{"compound": "gallium aluminum nitride (GaAl3N4)", "space_group": "#31", "system": "nitrogen vacancy, site 4b at 0.24 0.66 0.38", "method": "r2SCAN with HSE06 band edges", "emission FWHM at 300 K for hole capture in charge state 0 [eV]": 0.57}
{"compound": "copper gallium aluminum selenide (Cu2GaAlSe4)", "space_group": "#121", "system": "substitutional silicon impurity at the aluminum site, in the growth that favours it most", "method": "r2SCAN with HSE06 band edges", "formation energy (EF = Eg/2) [eV]": 0.63}
{"compound": "orthorhombic antimony selenide", "system": "substitutional magnesium impurity at the antimony site, site 4c at 0.03 0.25 0.17", "method": "DD-RSH-CAM", "(−1/+1) thermodynamic transition level above the valence band edge [eV]": 0.42, "(−1/+1) thermodynamic transition level below the conduction band edge [eV]": 0.96}
{"compound": "Ti2CN", "space_group": "P4/mmm", "system": "dilute O solute on N's site", "method": "DFT-r2SCAN", "dissolution energy at saturation [eV]": 0.03, "solute relaxation volume [Å³ per solute atom]": 0.8}
{"compound": "RhSbS3", "space_group": "#62", "system": "substitutional cobalt impurity at the rhodium site, in the growth that favours it most", "method": "r2SCAN with HSE06 band edges", "defect formation energy at the valence band maximum (q = 0) [eV]": 0.14, "defect formation energy at the valence band maximum (q = -1) [eV]": 1.14}
{"compound": "Ti8CN7", "space_group": "#225", "system": "dilute substitutional hafnium impurity at the titanium site", "method": "DFT-r2SCAN", "remark": "with a chemical potential of -2.24 eV for the replaced atom", "enthalpy of solution from the pure element [eV]": -1.99}
{"compound": "cubic diamond (carbon)", "system": "aluminum on a lattice site neighboring beryllium on a lattice site", "method": "DFT-HSE06", "binding energy Eb for p-type limit, EF = Ev (isolated defects minus complex) [eV]": 5.45, "binding energy Eb for EF = Ev + Eg/2 (isolated defects minus complex) [eV]": 2.69, "binding energy Eb for n-type limit, EF = Ec (isolated defects minus complex) [eV]": -2.61, "binding energy Eb for neutral pair from neutral constituents (isolated defects minus complex) [eV]": 5.07}
{"compound": "hafnium copper germanide (Hf3Cu4Ge2)", "space_group": "#189", "system": "Cu–Ge exchange defect, charge: 0", "method": "DFT-r2SCAN", "energy cost of swapping two nearby atoms [eV]": 1.10}